First-principles data

When Ag substituting for Ir at the Σ3 (112)[1-10] symmetric tilt grain boundary in CsCl-type IrAl (one solute atom per 0.88 nm²) is calculated with r²SCAN (remark: not checked against measurements), the E_seg at the most stable segregation site, relative to a substitutional site in bulk IrAl (negative if bound) is -0.76 eV.
When Cl substituting for Ir at the coincidence interface of IrAl(110) with O-terminated α-quartz SiO2(0001) (one solute atom per 1.27 nm², matched at 10:6 surface cells, rotated by 0°, SiO2 strained by 1.4% and -0.6%) is calculated with RPBE (remark: not checked against measurements; an idealized interface, with no sites tried inside the SiO2; the partner has distorted; the solute relaxes over 1 Å off that site), the E_seg at the most stable segregation site, relative to a substitutional site in bulk IrAl (negative if bound) is -4.82 eV.